## one Ir adatom on the Ti(0001) surface biaxially compressed by 3%
RPBE results
remark: not checked against measurements; probably depends on the cell's size; the program warned about an electronic state; the clean slab's structure differs between functionals
minimum activation energy for surface diffusion by hopping: 0.305 eV

## Zr monomer on bare MgO(100)
DFT (PBEsol) results
remark: the same calculation in r2SCAN+rVV10 missed its lab check on barriers; functionals disagree on its spin
minimum activation energy for surface diffusion by hopping: 0.700 eV

## a single Bi adatom on Al(100)
RPBE results
remark: the same calculation in r2SCAN+rVV10 missed its lab check on barriers
minimum activation energy for surface diffusion by hopping: 0.568 eV

## a single Ga adatom on Cu(111)
RPBE results
remark: the same calculation in r2SCAN+rVV10 missed its lab check on barriers
minimum activation energy for surface diffusion by hopping: 0.038 eV

## H monomer on bare TiC(100)
rev-vdW-DF2 results
remark: the same calculation in r2SCAN+rVV10 missed its lab check on barriers
minimum activation energy for surface diffusion by hopping: 0.974 eV

## Ti_1 on Ni(100)
r2SCAN+rVV10 results
remark: this method missed its lab check on barriers
minimum activation energy for surface diffusion by hopping: 0.526 eV
surface exchange barrier: 1.173 eV

## a single W adatom on Ta(110) under 1.5% of biaxial tension
r2SCAN+rVV10 results
remark: not checked against measurements
minimum activation energy for surface diffusion by hopping: 0.856 eV

## a single H adatom on bare WC(0001), ending in W
r2SCAN+rVV10 results
remark: this method missed its lab check on barriers
minimum activation energy for surface diffusion by hopping: 0.375 eV

## Bi_1 on W(110)
DFT (PBEsol) results
remark: the same calculation in r2SCAN+rVV10 missed its lab check on barriers
minimum activation energy for surface diffusion by hopping: 0.555 eV

## a single Au adatom on Rh(111) under 3% of biaxial compression
DFT (PBEsol) results
remark: not checked against measurements
minimum activation energy for surface diffusion by hopping: 0.122 eV

## In monomer on bare AlN(10-10)
r2SCAN+rVV10 results
remark: this method missed its lab check on barriers
minimum activation energy for surface diffusion by hopping: 0.115 eV
Ea for hopping along the second-fastest diffusion direction: 0.901 eV

## single P adatom on one-layer MoTe2
r2SCAN+rVV10 results
remark: this method missed its lab check on barriers
minimum activation energy for surface diffusion by hopping: 0.295 eV

## one Au adatom on the Pt(111) surface biaxially compressed by 1.5%
DFT (PBEsol) results
remark: not checked against measurements
minimum activation energy for surface diffusion by hopping: 0.181 eV

## Si_1 on Os(0001)
r2SCAN+rVV10 results
remark: this method missed its lab check on barriers
minimum activation energy for surface diffusion by hopping: 0.437 eV

## Ni_1 on Nb(110)
RPBE results
remark: the same calculation in r2SCAN+rVV10 missed its lab check on barriers
minimum activation energy for surface diffusion by hopping: 0.380 eV

## Sb_1 on Ir(100)
r2SCAN+rVV10 results
remark: this method missed its lab check on barriers
minimum activation energy for surface diffusion by hopping: 1.117 eV

## a single Mn adatom on Re(0001)
DFT (PBEsol) results
remark: the same calculation in r2SCAN+rVV10 missed its lab check on barriers
minimum activation energy for surface diffusion by hopping: 0.093 eV

## Ge_1 on Mo(100)
RPBE results
remark: the same calculation in r2SCAN+rVV10 missed its lab check on barriers
minimum activation energy for surface diffusion by hopping: 1.500 eV
surface exchange barrier: 1.762 eV

## Pd_1 on Hf(0001)
DFT (PBEsol) results
remark: the same calculation in r2SCAN+rVV10 missed its lab check on barriers
minimum activation energy for surface diffusion by hopping: 0.273 eV

## a single Ni adatom on Au(111) under 1.5% of biaxial tension
RPBE results
remark: not checked against measurements
minimum activation energy for surface diffusion by hopping: 0.119 eV
surface exchange barrier: 0.420 eV

## single Ga adatom, θ-TaN(0001) with full NH coverage in place of the next N
RPBE results
remark: the same calculation in r2SCAN+rVV10 missed its lab check on barriers; an idealized termination
minimum activation energy for surface diffusion by hopping: 0.106 eV

## F monomer on V(110)
r2SCAN+rVV10 results
remark: this method missed its lab check on barriers; the slab's magnetism may be an artefact
minimum activation energy for surface diffusion by hopping: 0.274 eV

## a single W adatom on monolayer h-BN under 1.5% of biaxial tension
DFT (PBEsol) results
remark: the same calculation in r2SCAN+rVV10 missed its lab check on barriers; a closer site of lower spin may have been missed; functionals disagree on its spin
minimum activation energy for surface diffusion by hopping: 0.045 eV

## single Bi adatom on one-layer MoSe2
rev-vdW-DF2 results
remark: the same calculation in r2SCAN+rVV10 missed its lab check on barriers; a closer site of lower spin may have been missed
minimum activation energy for surface diffusion by hopping: 0.041 eV